| Crystal | System | Method | Remark | Infrared band strength per cell for out-of-plane polarisation [km/mol] |
|---|---|---|---|---|
| (101)-oriented alpha-cristobalite SiO2 with 4.9 Q3 Si-OH surface sites per nm² | band of the bend of OH bonded to Si (mixed with the bend of CH bonded to two C and Hf; Si-O stretch of O bonded to Hf and Si; the higher in wavenumber of 2 such; one mode per cell) at the reacting site after the step O-H* + Hf(MeCp)2Me(OMe) → O-Hf(MeCp)2(OMe)* + CH4, cell area 1.6 nm² | r2SCAN+rVV10 | not checked against measurements; the product may have lower forms | 120 |